BaScTe2F (P4/mmm, no. 123) / DFT-HSE06 / calculated band gap Eg 0.95 eV